crystal; system; method; remark; free-surface segregation energy, ΔE_seg^FS, relative to substitutional solute in bulk Ru, for the lowest-energy site on either fracture surface (negative = segregation favored) [eV]
Ag in hcp Ru at the symmetric tilt grain boundary with boundary plane (20-21) and rotation axis [1-210]; one solute atom per 0.72 nm²; DFT (r2SCAN); "not checked against measurements; the host has moments that may be an artifact"; -2.21